First-principles data

We ran HSE06 on r2SCAN geometries on an O atom (bonded to 1 In and 3 Ga; 3.10 Å from the defect) at an O vacancy (charge +2; the missing O was bonded to 3 Ga; nearest metals Ga at 2.0 Å, Ga at 2.0 Å, Ga at 2.3 Å, Ga at 2.8 Å and Ga at 3.0 Å) in non-crystalline In-Ga oxide of metal composition In:Ga = 1:5 (remark: such values missed their lab check; a learned potential made the glass) and found that its C_Q(¹⁷O) is -2.92 MHz.